DFT results

| formula | space group | theory | remark | magnetic moment [μB/atom] |
|---|---|---|---|---|
| InMo(BO3)2 | C2/c, monoclinic | r²SCAN | - | 0.00 |
| Mg3VO4 | P2/c | r²SCAN | - | 0.00 |
| Cs3PrN2 | P-421m, tetragonal | r²SCAN | 4f moments left out; the magnetic order is undecided | 0.09 |
| MnPoO3 | Pnma, orthorhombic | r²SCAN+U | - | 0.00 |
| Rb3Li(O2)4 | I4/mmm, tetragonal | r²SCAN | the magnetic order is undecided | 0.33 |
| K2CoN | I4/mcm | r²SCAN | - | 0.00 |
| Ti2Pd2In | P4/mbm, tetragonal | r²SCAN | the magnetic order is undecided | 0.03 |
| Cu2HfRuS5 | Pmn21, orthorhombic | r²SCAN+rVV10 | the magnetic order is undecided | 0.00 |
| ZrTa3B6 | Amm2, orthorhombic | r²SCAN | - | 0.00 |
| Cu2Ru2O5 | P1, triclinic | r²SCAN | - | 0.05 |
| Ni2IrO4 | Immm, orthorhombic | r²SCAN+U | - | 0.00 |
| RuRhInSb4 | P21/c, monoclinic | r²SCAN+rVV10 | - | 0.00 |
| Mn2FeGe | P4/mmm | r²SCAN | - | 0.00 |
| LaAlSi2 | P3m1 | r²SCAN | - | 0.00 |
| Mn3RuIr2Si3 | Amm2, orthorhombic | r²SCAN | - | 1.38 |
| Lu3Be2Si3 | Cmcm, orthorhombic | r²SCAN | - | 0.11 |